crystal; system; method; shortest nonbonded distance from adsorbate Cl to surface Cl [Å]; largest change in Si-Cl bond length on adsorption [Å]
SiMe3Cl adsorbed on chlorinated monoclinic HfO2(-111), with 2.3 terminal Cl and 6.9 bridging Cl per nm²; molecular adsorption, coverage 0.76 nm⁻²; r²SCAN+rVV10; 3.45; 0.012